Crystal  Case  Functional  Remark  Result
ZrSi2 grown by three-step thermal ALD on Si-terminated ZrSi2(021) (indexed with c < a < b) from ZrI4, SiH4 and H2 in that order  doses: 10 Pa for 2 s then 100 Pa for 10 s then 100 Pa for 10 s, with 5 s purges  a mean-field microkinetic model on RPBE//rev-vdW-DF2 (worse than guessing on published processes)  this model missed its lab check; some by-products' volatility is assumed; no growth of ZrSi2; that may be false, as this functional puts deposition too far uphill  net Si gain per ALD cycle at a substrate temperature of 400 °C 0.088 atoms/nm²; net Zr gain per ALD cycle at a substrate temperature of 400 °C 0.085 atoms/nm²
thermal ALD of TiSi2 by sequential Ti(C6H6)2, then Si2Cl6, then H2 exposures on Si/Ti-terminated C54-type TiSi2(131) (axes ordered a < b < c)  doses: 10 Pa for 2 s then 100 Pa for 10 s then 100 Pa for 10 s, with 5 s purges  a mean-field microkinetic model on rev-vdW-DF2 (worse than guessing on published processes)  this model missed its lab check; the model has no sink for the precursor's carbon, so any that stays limits growth; self-limited growth, off the film's composition, with solid TiC favoured  net Si gain per ALD cycle at a substrate temperature of 300 °C 0.00 atoms/nm²; net Ti gain per ALD cycle at a substrate temperature of 300 °C 0.18 atoms/nm²